First-principles data

According to r²SCAN, a Ga-for-Zr substitution complexed with a Nb-for-Zr substitution in monoclinic zirconium dioxide (in its lowest form at each charge) (remark: its two charges lie on unlike sites or axes; not checked against measurements) has an ε(0/-1) − Ev of 3.50 eV, a pressure derivative of the (0/-1) level position above the valence-band maximum of 17 meV/GPa and a d(EC − ET)/dp, 0/-1 level of -17 meV/GPa.

According to r2SCAN molecular dynamics, the recoil ejection of SiF(NH2)2 from the surface of a-Si3N4 with NH2 and NH (reconstructed) + 5.2 HF nm⁻² (kick along the outward normal to the group SiF(NH2)2 as a whole, which has 1 Si-N bond to the surface and whose Si lies 1.87 Å below the highest atom, 1.16 nm² cell at 0 K) (remark: not checked against measurements; a learned potential made the glass) has an estimated asymptotic outward kinetic energy of SiF(NH2)2 for an initial recoil energy of 11.61 eV of 0.73 eV and an estimated asymptotic outward kinetic energy of SiF(NH2)2 for an initial recoil energy of 12.52 eV of 2.06 eV.

According to HSE06 on r2SCAN+rVV10 geometries, zinc blende ZnO with In on 8.33% of the cation sites and compensating vacancies on 4.17% of the cation sites (stress-free, one quasi-random Zn42In4O48 cell) (remark: not checked against measurements) has a valence-band-edge shift from the wurtzite phase, referenced to the anions of -0.01 eV and a ΔEc relative to wurtzite (anion-aligned) of -0.14 eV.

At the HSE06 on r2SCAN geometries level, an O atom (bonded to 1 In and 2 Ga; 2.52 Å from the defect) at an O vacancy holding one H (charge +1; as H on metal; the missing O was bonded to 3 Ga; nearest metals Ga at 1.7 Å, Ga at 2.0 Å, Ga at 2.3 Å, Ga at 3.3 Å and In at 3.5 Å) in amorphous InGaO_x (In/Ga = 1/1) (remark: such values missed their lab check; a learned potential made the glass) shows a ¹⁷O C_Q of 6.11 MHz.

According to ωB97M-V/SMD//B3LYP-D4, the third transition state for Al–As bond cleavage in Al(OH)2(H2O)-AsH2 (AlAs cluster model) by H3PO4 in water (3 further explicit waters, etchant at 1 mol/L, a path on which the metal first binds the new group; at this point: H transfer) has a Wiberg bond index (WBI) for the Al-As bond to the departing group of 0.66, an intrinsic atomic orbital (IAO) charge on the Al center of 1.33 e and an IAO charge on the leaving As of -0.05 e.

According to HSE, a C-for-O substitution complexed with a Ti-for-Hf substitution in ordered Hf0.5Zr0.5O2 (Pc) (an ordered alloy, in its lowest form at each charge) (remark: not checked against measurements) has a relaxation volume in charge state -2 with the Fermi level at the valence band maximum of 4.2 Å^3, a relaxation volume in charge state -2 with the Fermi level at the conduction band minimum of 0.7 Å^3, a sensitivity of the defect formation energy to biaxial tensile strain in the (001) plane, charge state -2, electron chemical potential at the VBM of -47 meV/% and a first derivative of the defect formation energy with respect to tensile strain, [100] uniaxial stress, q = -2, Fermi level pinned at the top of the valence band of 19 meV/%.

According to r²SCAN, a Si vacancy with N in place of C beside it near the interface of nitrided SiO2 on the polar faces of 4H-SiC (3.2 Å into the 4H-SiC from interface 1, the Si face, (0001), of 4H-SiC against nitrided SiO2) (remark: one site in one model; shallow levels aren't counted; the defect moves or rebonds away from this site; includes a wider rearrangement of the stack; its rebonding leaves an atom further out short of a bond; a broken-symmetry spin state) has a most stable defect charge state at the valence-band edge of 4H-SiC of 3 e and a stable charge state at the CBM of 4H-SiC of -3 e.

At the LAK on r2SCAN geometries level, an O atom (bonded to 2 In and 1 Ga; 2.74 Å from the defect) at an O vacancy holding one H (charge +1; as H on metal; the missing O was bonded to 2 In and 2 Zn; nearest metals Zn at 1.9 Å, In at 2.0 Å, Zn at 2.3 Å, In at 2.4 Å and Ga at 3.4 Å) in a-InGaZnO4 cooled at a rate of 3 × 10¹² K/s (remark: such values missed their lab check; a learned potential made the glass; the sign means little, as η is near 1) shows a ¹⁷O C_Q of 3.14 MHz.

According to RPBE//r2SCAN+rVV10, the etch step *RuCl + *Cl → RuCl2(g) (the Ru is an adatom, and takes Cl from the terrace) on RuAl(110) with 6.0 Cl per nm² on its terrace (1.00 nm² cell) (remark: not checked against measurements; its electronic state is in doubt; r2SCAN+rVV10's magnetism here may be an artefact; the open-shell product is less sure) has an overall activation energy with desorption included, taken as the largest climb from any state to a later one of 2.79 eV.

At the r2SCAN+rVV10 level, a slab model of the monoclinic Hf0.5Zr0.5O2 (-111) surface (P21/c, free-standing, 6 cation layers) (Hf and Zr in alternate planes, bare, doped with 1 Ca for Hf and 1 O vacancy per 44 Å² cell, dopants in the second cation layer) (remark: not checked against measurements; includes a move of the O vacancy to the surface) shows an effective coordination number averaged over Ca sites of 6.7, an avg. bond length (Ca) of 2.321 Å, a mean QTAIM charge of Ca of 1.58 e, a smallest separation between calcium and a vacant oxygen site of 4.82 Å and an average change in bond vectors far from the dopants of 0.04 Å.

According to r2SCAN ΔSCF, an O atom (neighbours Zn at 1.92 Å (which has 4 O), Zn at 1.97 Å (4 O), Zn at 1.99 Å (4 O), In at 2.22 Å (6 O); 3.55 Å from the defect) at an O vacancy (charge 0; the missing O was bonded to 4 Zn; nearest metals Zn at 1.6 Å, Zn at 1.7 Å, Zn at 1.8 Å, Zn at 2.4 Å and Zn at 3.4 Å) in amorphous InZnO_x (In/Zn = 1/2) (remark: not checked against measurements; a learned potential made the glass) has a ΔEB(O 1s) with respect to the pristine-film O average of 0.16 eV.

At the r²SCAN level, GaAs (F-43m) with Cl on 3.12% of the As sites (6.9×10²⁰ cm⁻³) (periodic array of neutral dopants, at the undoped r2SCAN lattice, site symmetry mm2, no spin-orbit coupling) (remark: not checked against measurements; other states lie between the host-like edges) shows a calculated change in Eg with doping (host-like valence edge to host-like conduction edge) of 0.133 eV.

At the r2SCAN+rVV10 on r2SCAN geometries level, one impact of a neutral 50 eV Ar atom on HF-treated α-cristobalite SiO2(101), 4.9 single silanols and 2.5 added HF per nm² (incident along the normal, on a line that passes 1.30 Å from O 1.1 Å below the top and 0.26 Å from Si 2.1 Å below the top, slab at 0 K, at the moment of the greatest force on the projectile) (remark: not checked against measurements; one trajectory, not a mean) shows a relative potential energy (reference: substrate at rest, projectile far from the surface) of 25.75 eV.

According to BEEF-vdW on rescaled rev-vdW-DF2 geometries, Zr in place of one Mo atom 1.4 Å below the Mo(100) surface (remark: the same calculation in rev-vdW-DF2 missed its lab check on pure metals) has a Zr-for-Mo substitution energy vs. solid zirconium and molybdenum of -0.02 eV and an energy of segregation from the corresponding site 4.6 Å deep to this site (negative if favorable) of -0.19 eV.

According to HSE06-D3(BJ)//r2SCAN+rVV10, the etch step (*Ge)(*GeH)2GeBr + H2O(g) → (*Ge)(*GeH)GeBr(OH) + *GeH2 (H2O breaking the Ge-Ge chain bond) on Ge(110) surface with each topmost Ge atom bonded to one H atom (1.36 nm² cell) (remark: its k-points omit Γ, so the gap may be too wide) has a calculated HOMO–LUMO gap of the thin slab before the step, including surface states of 2.46 eV, a highest occupied level of the slab relative to the vacuum level before reaction of -5.37 eV, an E_LUMO − E_vac of the slab before reaction of -2.92 eV, a calculated gap between the highest occupied and lowest unoccupied levels of the thin slab at the TS, including surface states of 1.92 eV and a calculated band gap of the thin slab with adsorbed products, including surface states of 2.25 eV.

At the r2SCAN+rVV10//rev-vdW-DF2 level, Si3H8* → SiH3SiH2SiH2* + H* over Ni-terminated δ-Ni2Si(100) (axes b < a < c) in the presence of 13.4 Si per nm² (1.05 nm² cell) (remark: the same calculation in rev-vdW-DF2 missed its lab check on clean surfaces' barriers; the surface itself rearranges) shows a forward activation barrier from the adsorbed reactant of 0.34 eV, an activation energy of the reverse reaction from the separately adsorbed products of 2.23 eV and a transition-state level on the energy profile, with the gas-phase reactant as zero of -0.25 eV.

According to PBEsol on rescaled r2SCAN geometries, a freestanding nanowire (growth direction [110], diameter 1.28 nm) of cubic hafnium nitride (HfN) (Fm-3m) (36 atoms per repeat, as Hf18N18) (remark: not checked against measurements) has an excess energy with respect to bulk at 0 K of 0.599 eV/atom and an effective surface energy γ_eff at 0 K (excess energy per nominal area) of 2.71 J m⁻².

According to GGA-PBEsol, the band of the Ga-O stretch of OH2 bonded to Ga (mixed with the torsion of OH bonded to Ga; 4 modes per cell) on GaN(0001), with OH on three in four of the top Ga atoms and H2O on the rest (1.0 nm² cell) (remark: the slab has an unscreened polarization field; another conformer than in r2SCAN+rVV10) has a harmonic vibrational frequency (intensity-weighted average) of 493 cm⁻¹.

According to rev-vdW-DF2//r2SCAN+rVV10, the reaction AsH3(g) → AsH2* + H* (dissociative adsorption; AsH2 goes to the Al adatom and H to the N rest atom) at an adatom and the nearest rest atom (bare Al and bare N) on Al-adatom-stabilized clean AlN(000-1)-(2×2) surface (1.00 nm² cell) (remark: not checked against measurements) has a precursor-state adsorption energy before reaction (negative = bound) of -0.77 eV and a reaction energy ΔE, separated reactants → product of -2.92 eV.

At the r2SCAN with HSE06 band edges level, Ag on Al's site in Al7BN8 (Cm) (an ordered alloy, on the 4b site with 4 N neighbours at a mean 1.90 Å) (remark: less sure for a partly filled d or f shell; may be too deep; a charge may not be stable; the host's gap may be too narrow) shows an ε(+2/+1) − Ev of 0.99 eV, an Ec − ε(+2/+1) of 4.10 eV, an ε(+1/0) − Ev of 1.06 eV and an Ec − ε(+1/0) of 4.02 eV.

According to DD-PBE0 on HSE06 geometries, a Rh-for-Ga substitution in β-gallium(III) oxide (C2/m) (charge +1, spin 1/2, on the Ga site with 6 O at a mean 2.00 Å, about Cs symmetry, nucleus: Rh with 6 O at 1.93 to 2.03 Å, part of the defect and with the most spin) (remark: transition-metal guests' couplings missed their lab check; the orbital term is left out, and may be large) has an isotropic ¹⁰³Rh hyperfine coupling a of 41.6 MHz and an anisotropic ¹⁰³Rh hyperfine constant b (A∥ = a + 2b) of 22.8 MHz.

At the r2SCAN molecular dynamics level, the recoil ejection of HfCl4 from the surface of reconstructed clean monoclinic HfO2(001) in which each replaced O then gave way to 2 Cl, at 5.7 per nm² (kick along the outward normal to the group HfCl4 as a whole with ligands that it shared with its neighbours, which has 2 Hf-O and 3 Cl-Hf bonds to the surface and whose Hf lies 2.26 Å below the highest atom, 1.06 nm² cell at 0 K) (remark: not checked against measurements; may be off, as the trajectory didn't conserve energy well; the threshold for a recoil of one of its atoms alone could be quite different) shows a recoil energy threshold of 6.54 eV and a recoil threshold in units of the frozen-atom removal energy of 0.76.

According to LAK on r2SCAN geometries, a Ga atom (bonded to 4 O; to 5 O without the defect; 2.37 Å from the defect) at an O vacancy holding one H (charge -1; as H on metal; the missing O was bonded to 3 Ga and 1 Zn; nearest metals Ga at 1.5 Å, Ga at 1.8 Å, Zn at 2.2 Å, Ga at 2.4 Å and Zn at 3.4 Å) in a-In–Ga–Zn–O with cation ratio In:Ga:Zn = 1:4:1 (remark: such values missed their lab check; a learned potential made the glass; it may ionize in a larger cell; metals trap two of the electrons, and in HSE06 such forms are almost never as stable as charge +1) has a ⁷¹Ga quadrupole coupling constant (C_Q) of -17.6 MHz.

At the GGA-PBEsol level, amorphous Ru24W36C40 (a-Ru24W36C40) (melt-quenched) (remark: some light atoms bonded to each other; not fully relaxed; a learned potential made the glass) shows a typical distance from each Ru atom to its closest Ru neighbor of 2.69 Å, a Ru-to-closest-W separation (typ.) of 2.66 Å, a Ru-to-closest-C separation (typ.) of 2.04 Å, a typical distance from each W atom to its closest W neighbor of 2.77 Å, a W-to-closest-C separation (typ.) of 2.07 Å and a typical distance from each C atom to its closest C neighbor of 2.76 Å.

At the r2SCAN+rVV10 level, a 3-atom Fe cluster on bare NiSi(010), in the setting Pnma, whose b is the shortest axis (lowest form found, including any reaction with the surface) (remark: this method missed its lab check; may include a change of the surface itself; it reacts with the surface, and a lower structure may well be missing; the thin slab distorts; the surface is metastable, as it has a lower form) shows an average adatom–adatom binding energy per atom of the cluster, isolated-adatom reference (positive = attractive) of 0.17 eV, an E_form per atom (vs. bulk metal) of -0.02 eV and a cluster binding energy per atom with respect to atoms in vacuum (> 0 if bound) of 4.90 eV.

At the HSE level, Li on C's site in C (Fd-3m) (charge -1, spin 1, about Cs symmetry, nucleus: C with 3 C at 1.47 to 1.49 Å and 1 Li at 1.68 Å, 2.85 Å from the atom with the most spin) shows an isotropic ¹³C hyperfine coupling constant of 13.8 MHz, an axial component b of the carbon-13 hyperfine tensor (A∥ = a + 2b) of 7.37 MHz, a site spin magnetisation (Voronoi-cell integration) of 0.114 electrons, a l = 0 projected spin population in the atom's PAW sphere of 0.006 electrons and an integrated p spin density inside the atomic PAW sphere of 0.077 electrons.

At the PBEsol ΔSCF on r2SCAN+rVV10 geometries level, a C atom (in CH3; bonded to 3 H, and to In of the surface) of the adsorbed product of the step InMe3 → InMe2* + Me* on bare InP(110) surface (coverage 0.68 per nm²) (remark: its lab check passed, but had no case like this; the product may have lower forms) shows a C 1s binding energy (referenced to the vacuum level of the adsorbate-free surface, calibrated to one measured line) of 287.94 eV.

At the rev-vdW-DF2 level, SiH4/Si-terminated Mo3Si(110) with an F precoverage of 17.7 nm⁻² (1.35 nm² cell) (remark: the surface itself rearranges; it may split as it lands) shows an intra-adsorbate Si–H bond length of 1.49 Å.

According to ωB97X-D3(BJ), gaseous WCl5(OtBu) (name: (tert-butoxo)pentachlorotungsten) has a zero-point energy of 3.645 eV.

At the rev-vdW-DF2 level, an antiparallel bilayer of H-WTe2 on ZrS2 midway between AbC AcA and AbC BaB stacking (sites lettered from the bottom, anions in capitals, strained to a common lattice) (remark: not checked against measurements; rough, as the gap is nearly or fully closed; sensitive to the choice of valence shells) shows an energy relative to AbC AcA stacking of 32.95 meV per unit cell and an interlayer spacing d (between the facing atomic planes) of 3.278 Å.

At the HSE06//r2SCAN+rVV10 level, the reaction O(surface) + H2S(g) → S(surface) + H2O(g) on initially bare rutile GeO2(110), after replacing 1.9 O per nm² by S (1.07 nm² cell) (remark: not checked against measurements; sensitive to the slab's thickness) shows an integral reaction energy at this coverage, averaged from zero coverage of 0.02 eV and a mean reaction energy between 0.9 nm⁻² and this coverage of 0.08 eV.

According to r2SCAN + harmonic transition-state theory, migration of the B interstitial in orthorhombic dimolybdenum carbide (Mo2C) (Pbcn) (in the fastest direction, along [001]) (remark: not checked against measurements; one saddle of the network is mostly a move of host atoms, with an assumed prefactor; most of the impurity would be trapped at vacancies, so a measured diffusivity would be lower) has a log10 diffusivity (m²/s, T = 100 °C) of -35.5, a log10 diffusivity (m²/s, T = 400 °C) of -22.3, a log10 diffusivity (m²/s, T = 800 °C) of -16.2, an activation energy for diffusion from the Arrhenius slope at 400 °C of 2.19 eV and a log10 D0 (D0 in m²/s, T = 400 °C) of -5.9.